Calculated properties

Cd1 Mg2 S4 Sn1 [#12] | PET-MAD-S 1.6 (machine-learned potential) | lowest q = 0 optical phonon frequency ν_opt (minus sign if imaginary) 72.05 cm^-1
Ga6 In1 P7 [#160] | MACE-MPA-0 (machine-learned potential) | lowest q = 0 optical phonon frequency ν_opt (minus sign if imaginary) 39.36 cm^-1
Mo2 Nb1 W5 [#65] | PET-MAD-S 1.6 (machine-learned potential) | lowest q = 0 optical phonon frequency ν_opt (minus sign if imaginary) 107.8 cm^-1
La2PdNiSb2 [P-6m2] | DFT (PBEsol) | lowest q = 0 optical phonon frequency ν_opt (minus sign if imaginary) -49.62 cm^-1
FeCr2SnO6 [R3] | SevenNet-0 (machine-learned potential) | lowest q = 0 optical phonon frequency ν_opt (minus sign if imaginary) 130.0 cm^-1
Co1 Fe7 [#139] | EAM (force field) | lowest q = 0 optical phonon frequency ν_opt (minus sign if imaginary) 159.3 cm^-1
MgY2SiN4 [I-42m] | SevenNet-0 (machine-learned potential) | lowest q = 0 optical phonon frequency ν_opt (minus sign if imaginary) 160.4 cm^-1
Al8 Pb1 [#139] | DFT (PBEsol) | lowest q = 0 optical phonon frequency ν_opt (minus sign if imaginary) 48.75 cm^-1
Mg6 O8 Ti1 [#225], uniaxial strain ∥ [001]: +1% | HSE06 hybrid DFT | lowest q = 0 optical phonon frequency ν_opt (minus sign if imaginary) 187.1 cm^-1
Al6 Mn1 Si2 [#189] | HISS | lowest q = 0 optical phonon frequency ν_opt (minus sign if imaginary) 146.8 cm^-1
Ag1 Ga2 Pd1 [#123] | HSE06 hybrid DFT | lowest q = 0 optical phonon frequency ν_opt (minus sign if imaginary) 62.28 cm^-1
Co5 Ni1 Pt4 [#47] | DFT (PBEsol) | lowest q = 0 optical phonon frequency ν_opt (minus sign if imaginary) 51.22 cm^-1